Compound & System & Functional & Remark & Result \\
\hline
HfCp(NMe2)3 adsorbed on bare Ir(111) & coverage 0.98 per nm², intact & r2SCAN+rVV10 & partly dissociated, with a bond stretched by over 18% & work function change on adsorption -1.92 eV \\
Al-terminated Al$_3$Ta(110) with 17.2 F per nm² preadsorbed plus a further adsorbed F atom & 1.4 nm² cell & rev-vdW-DF2 & the surface itself rearranges; the layer rearranges into a lower form than its reference; the layer has a lower arrangement that the search missed; may include a further rebuilding of the surface; the layer is metastable & work function change on adsorption 0.14 eV; highest harmonic wavenumber of the adsorbate 426 cm-1 \\